compound & symmetry & case & method & remark & result \\
\hline
(1 1 0) B2 RhZn surface & - & 6.3 Å thin film & r²SCAN+SOC & - & density of states within about 0.2 eV of the Fermi level 0.816 states/eV per atom \\
SnSi2 & P2/m & neutral v_Si (site 4 of 4), supercell size: 24 atoms, chemical potential limit: Si-rich & vdW-DF3-opt1 & doubtful: it includes the strain energy of another functional's geometry & defect formation energy 1.01 eV \\